- fluorite-type CoSi2, Ge substitutional on Co (Ge_Co): r2SCAN meta-GGA (remark: not checked against measurements) relaxation volume ΔV_rel 10.5 Å3, strain derivative of the formation energy under tensile biaxial strain in the (001) plane -103 meV/%, ∂E_form/∂ε for [100] uniaxial loading with free lateral relaxation, tensile strain positive -32 meV/%
- otherwise Cl-covered Si(001)-2×1, reaction SiH2Br2(g) → SiH2Br* + Br* (dissociative adsorption) at the two atoms of one dimer (bare Si and bare Si), 2.36 nm² cell: HSE06-D3(BJ)//r2SCAN+rVV10 (remark: r2SCAN+rVV10 missed its lab check on barriers) forward barrier from the adsorbed state 0.08 eV, TS energy relative to isolated reactants -0.92 eV, activation energy of the backward reaction 1.72 eV
- a-In–Ga–Zn–O with cation ratio In:Ga:Zn = 1:3:2, Zn atom (neighbours O at 2.01, 2.02, 2.09 and 2.10 Å; H at 1.94 Å; nearest metal Ga at 2.89 Å; 1.94 Å from the defect) at interstitial H (charge 0; as H on metal; nearest metals Zn at 1.9 Å, In at 2.2 Å, Ga at 2.2 Å, Ga at 3.1 Å and Ga at 3.3 Å): r2SCAN meta-GGA (remark: a learned potential made the glass; the structure isn't a minimum in HSE06; this form is never the stable one in HSE06) atomic s spin population ρ_s in the PAW sphere -0.004 electrons, spin-up minus spin-down p occupancy of the atom's PAW sphere 0.001 electrons, on-site d spin population (PAW sphere) 0.025 electrons
- a-In–Ga–Zn–O with cation ratio In:Ga:Zn = 1:3:6, O atom (neighbours Ga at 1.92 Å (which has 5 O), Zn at 1.96 Å (4 O), Zn at 1.97 Å (5 O), Zn at 2.09 Å (5 O)), defect-free quenched configuration #2, spectral broadening 1 eV, measured ZnO peak used as the energy calibration standard: r2SCAN with half a core hole (remark: such values missed their lab check; a learned potential made the glass) O K-edge onset energy (σ = 0.25 Mb) 531.95 eV, E_centroid (O K-edge XAS, 528–548 eV) 539.15 eV, O K-edge XAS peak position (1st of 3 peaks) 534.0 eV, O K-edge absorption peak energy (2nd of 3 peaks) 536.7 eV, E_peak (O K-edge absorption, peak 3 of 3) 541.8 eV
- InMe3 adsorbed on Ge(100)-(2×1), with one OH and one H on each dimer, and every OH on the same side of the row, coverage 0.78 per nm², reacted: split into InC2H6 (on O) and CH3 (on Ge), 1 In-C bond opened: ωB97M-V//r2SCAN+rVV10 (remark: not checked against measurements; other products may be lower) reaction energy for chemisorption from the gas, with reaction at the surface (negative = exothermic) -1.57 eV
- β-Si3N4(0001) surface with 6.0 NH2 and 6.0 NH groups per nm², I atom (bonded to Si) of intact adsorbed SiH2I2, coverage 0.67 × 10¹⁴ cm⁻²: HSE06 ΔSCF on r2SCAN+rVV10 geometries (remark: its lab check passed, but had no case like this) I 3d5/2 core ionization energy (relative to the vacuum level of the surface with no adsorbate, calibrated using one experimental peak) 623.92 eV
- charge-compensated Al-doped tetragonal ZrO2 (P42/nmc) with Al on 6.25% of cation sites and vacancies on 1.56% of O sites, relaxed lattice parameters and positions (zero stress), one Zr30Al2O63 SQS, no configurational averaging: DFT-LDA (remark: the same calculation in r2SCAN+rVV10 missed its lab check) mean static relative permittivity at constant strain 36.4, lowest principal clamped static permittivity ε^S 21.6, intermediate principal low-frequency dielectric constant at constant strain, ionic plus electronic 40.8, highest principal component of the static clamped-strain permittivity 46.7
- InF3(01-12) surface, reaction In* + 3 F* + HI(g) → In vacancy + InF2I(g) + HF(g) at a top In atom (originally bonded to 6 F), 1.17 nm² supercell: rev-vdW-DF2//r2SCAN+rVV10 (remark: r2SCAN+rVV10 missed its lab check on which materials etch) energy of the overall reaction per atom removed 3.28 eV
- clean Mo(110) vs. a-Si3N4 bearing 4.3 NH2/nm² and 4.3 NH/nm², initial uptake of MoCl5 after the inhibitor hexafluoroacetylacetone (enol) (100 Pa; a full layer wherever it stays), precursor partial pressure 10 Pa: transition-state theory on rev-vdW-DF2//r2SCAN+rVV10 (no better than guessing on published processes) (remark: this method missed its lab check on sticking probabilities; first steps on ideal surfaces, not a film's selectivity; one patch of a glass that a learned potential made; the slab has a lower form; this approach missed its lab check on selectivity; uptake on Mo(110) is rough; uptake on Si3N4 is rough) log10 uptake rate on Mo(110) minus log10 uptake rate on Si3N4 at 250 °C 1.4
- splitting of a free CClBr2 molecule into neutral CBr2 and Cl fragments: PBE0-D3(BJ)//ωB97X-D3(BJ) (remark: not checked against measurements) bond cleavage energy at 0 K 3.17 eV
- vacuum-separated HfO2 (100) slab containing 6 cation planes and constructed from the antipolar orthorhombic structure (space group Pbca), top and bottom surfaces each with 2 HF added per 26 Å², Miller indices of the 10.0 × 5.2 × 5.0 Å cell: r2SCAN+rVV10 (remark: not checked against measurements; sensitive to the arrangement of H; the k-mesh can miss a band edge) electron affinity (EA) based on the bulk conduction band edge, averaged over the top and bottom surfaces 3.19 eV
- a-Al2O3 (7.2 OH/nm²), trimethylgallium adsorbed on a full inhibitor layer of aniline (bound by aniline + OH* → C6H6N* + H2O; 4.5 per nm²), surface cell area 1.11 nm²: optB88-vdW//r2SCAN+rVV10 (remark: not checked against measurements; one patch of a glass that a learned potential made; the slab has a lower form) non-dissociative adsorption energy (negative if bound) -0.51 eV
- SiO2(101) (α-cristobalite, single SiOH: 4.9 nm⁻²), N atom (in C6H18HfN3; bonded to 2 H and Hf; accepting an H bond from O) of the adsorbed product of the step O-Hf(NEtMe)3* + NH3 → O-Hf(NH2)(NEtMe)2* + HNEtMe (earlier: Hf(NEtMe)4 binds at O-H and loses NEtMe as HNEtMe), coverage 0.61 × 10¹⁴ cm⁻²: PBEsol ΔSCF on r2SCAN+rVV10 geometries (remark: its lab check passed, but had no case like this; the product may have lower forms) N 1s core ionization energy (relative to the vacuum level of the surface with no adsorbate, calibrated using one experimental peak) 403.48 eV
- cubic SiC (3C, F-43m) with 6.25% of the silicon atoms replaced by gallium (3.0×10²¹ cm⁻³), neutral dopants arranged periodically, fixed undoped r2SCAN cell, without spin-orbit interaction: LAK on r2SCAN geometries (remark: not checked against measurements) Fermi energy measured down from the top of the valence band in the dopant-free host with as many holes and a uniform neutralizing background 0.265 eV
- ScCp3 adsorbed on Sc/Si-terminated ScSi(010) (axes c < a < b): rev-vdW-DF2 (remark: this method missed its lab check) adsorption energy (negative values indicate binding) -1.57 eV, formation energy E_f with respect to solid scandium and gaseous CH4 and H2 13.12 eV
- the reaction AlHI2* → AlI2* + H* on Al/Co-terminated CoAl(110): harmonic transition-state theory on r2SCAN+rVV10//rev-vdW-DF2 (remark: the same calculation in rev-vdW-DF2 missed its lab check on barriers; only an estimate, as no saddle converged; the slab's lower magnetic state isn't used) base-10 logarithm of the reactive sticking coefficient at 300 °C 0.0
- amorphous InGaZnO4 generated with a cooling rate of 270 K/ps, In atom (with a share of the trapped electrons; neighbours O at 2.22, 2.32 and 2.34 Å; nearest metal Zn at 2.77 Å; 4.44 Å from the defect) at interstitial H (charge -1; as a hydroxyl; nearest metals Ga at 2.4 Å, In at 2.5 Å, Zn at 2.5 Å, In at 2.8 Å and In at 2.8 Å): r2SCAN meta-GGA (remark: a learned potential made the glass; metals trap two of the electrons, and in HSE06 such forms are almost never as stable as charge +1; includes a lasting rearrangement of the glass) defect-induced increase in the s-electron population of the atom's sphere 0.21
- a 5-layer stack of BN in Ab Ba Cb Ba Ab stacking, sites lettered from the bottom, anions in capitals: rev-vdW-DF2 with spin-orbit coupling (remark: not checked against measurements) CB edge position (M point) vs. top vacuum level -1.770 eV, contribution of layer 1 from the bottom to the conduction band minimum 14 %, contribution of layer 2 from the bottom to the conduction band minimum 24 %, contribution of layer 3 from the bottom to the conduction band minimum 23 %, contribution of layer 4 from the bottom to the conduction band minimum 24 %, contribution of layer 5 from the bottom to the conduction band minimum 14 %
- a-In–Ga–Zn–O with cation ratio In:Ga:Zn = 5:1:3, O atom (bonded to 4 In at 2.11 to 2.58 Å), quenched sample no. 3, free of defects: LAK on r2SCAN geometries (remark: such values missed their lab check; a learned potential made the glass; the sign means little, as η is near 1) C_Q (e²qQ/h) of ¹⁷O 0.85 MHz
- H2SO4-promoted aqueous hydrolysis of the B–O bond in the borosilicate glass model cluster B(OH)2–OSi(OH)3, microsolvated by 3 additional H2O, c(preassociated etchant) = 1 mol/L, associative path: r2SCAN-D4/SMD//B3LYP-D4 (remark: this method missed its lab check) free energy of activation ΔG_act (25 °C, max. rise from reactants or any prior minimum) 48.2 kJ mol⁻¹, log10 of the per-bond transition state theory rate in s⁻¹ at 25 °C with 1 M preformed etchant complex 4.3
- isolated neutral Ar–As diatomic system, lowest electronic state found, unrestricted calculation: scalar-relativistic r2SCAN N↑ − N↓ at 1.8 Å separation 1, N↑ − N↓ at 2 Å separation 1, N↑ − N↓ at 2.2 Å separation 1, N↑ − N↓ at 2.4 Å separation 3, N↑ − N↓ at 2.6 Å separation 3, N↑ − N↓ at 2.8 Å separation 3
- AlCl2I(a) → AlClI(a) + Cl(a) on RhAl(110)-Al/Rh: optB88-vdW//rev-vdW-DF2 (remark: the same calculation in rev-vdW-DF2 missed its lab check; the saddle has no imaginary mode on a rigid slab; the top lies below the separated reactants or products) TS energy vs. gas-phase reactant -2.33 eV
- isolated neutral V–W diatomic system, lowest-energy state found, zero impact parameter, as a function of c.m. collision energy: scalar-relativistic LDA (remark: not checked against measurements) minimum approach distance at an energy of 300 eV 0.832 Å, minimum approach distance at an energy of 1000 eV 0.624 Å, minimum approach distance at an energy of 3000 eV 0.4492 Å
- monoclinic (P21/c) ZrO2 with La on 12.5% of the cation sites and Ta on 12.5% of the cation sites, stress-free, one quasi-random Zr24La4Ta4O64 cell: r2SCAN meta-GGA mean static relative permittivity at constant strain 23.2, lowest principal clamped static permittivity ε^S 18.2, intermediate principal low-frequency dielectric constant at constant strain, ionic plus electronic 24.5, highest principal component of the static clamped-strain permittivity 26.9
- RuAl [No. 221], Ge on Al's site at the top of the slip by [001] on (110): PBEsol on r2SCAN geometries (remark: not checked against measurements; the straight path's top, though a path that relaxes sideways is lower) ΔE_seg (site adjacent to the fault plane, nearest position, negative = segregation favored) -0.191 eV
- *HCHO → *CH2 + *O on Al3Ta(110) (Al-terminated): harmonic transition-state theory on optB88-vdW//rev-vdW-DF2 (remark: the same calculation in rev-vdW-DF2 missed its lab check on barriers) log10 of the rate constant of the forward reaction in s⁻¹ at 200 °C 11.3, log10 of the rate constant of the forward reaction in s⁻¹ at 300 °C 11.6, log10 of the rate constant of the forward reaction in s⁻¹ at 400 °C 11.9, log10 k_b (s⁻¹ per site, unit coverages) at 300 °C -2.7, base-10 logarithm of the reactive sticking coefficient at 300 °C 0.0
- IrAl [No. 221], S trapped at a vacancy of Al, S coordinated by 6 Ir and 2 Al, vacancy formation energy included, S from H2S releasing H2, removed Al referenced to elemental Al: PBEsol on rescaled r2SCAN geometries (remark: not checked against measurements; the real crystal is probably full of vacancies, unlike this ideal one) solution energy without ZPE correction 4.44 eV, ZPE-corrected solution energy (ZPE from r2SCAN) 4.35 eV
- bare Mo(110) surface, reaction MoO2Br2 → MoOBr2* + O* at a full inhibitor layer of acetylacetone (enol) (bound by Hacac → C5H7O2* + ½ H2; 3.3 per nm²), 1.54 nm² periodic slab, gas held at 10 Pa: transition-state theory on r2SCAN+rVV10 (remark: not checked against measurements; from a constrained structure, not a true saddle; the top may be a constrained point on the way into the layer; with estimated vibrations) log10 of the reverse rate constant in s⁻¹ at 400 °C 2.8
- (3-aminopropyl)triethoxysilane adsorbed on Ru(0001), with a full layer of H in fcc hollows, adsorbed without dissociation, 0.63/nm²: r2SCAN+rVV10 (remark: not checked against measurements; at best metastable, as a reacted form is lower in r2SCAN+rVV10) E_ads (negative for stable adsorption) -1.32 eV
- HfCl2(OH)⁻ + OH channel of dissociative attachment to HfCl2(OH)2 in the gas phase: ωB97M-V//ωB97X-D3(BJ) (remark: not checked against measurements) thermochemical threshold at 0 K 4.70 eV
- reactant complex of the gas-phase ligand exchange Mo(N(CH3)2)4 + Al(CH3)2Cl → Mo(N(CH3)2)3Cl + Al(N(CH3)2)(CH3)2, spin multiplicity 1: PBE0-D3(BJ)//ωB97X-D3(BJ) (ωB97X-V for some structures) (remark: not checked against measurements) relative enthalpy at 298 K (vs. separated reactants) -122.5 kJ mol⁻¹
- surface reaction MoH* + H* → Mo* + H2* on the Si-terminated tetragonal MoSi2(112) surface: harmonic transition-state theory on RPBE//rev-vdW-DF2 (remark: probably too high; only an estimate, as no saddle converged) log₁₀(k_1/s⁻¹), forward step, per site with θ = 1 for each adsorbed reactant, T = 200 °C 6.5, log₁₀(k_1/s⁻¹), forward step, per site with θ = 1 for each adsorbed reactant, T = 300 °C 8.1, log₁₀(k_1/s⁻¹), forward step, per site with θ = 1 for each adsorbed reactant, T = 400 °C 9.3, log10 k_b (s⁻¹ per site, unit coverages) at 300 °C 11.8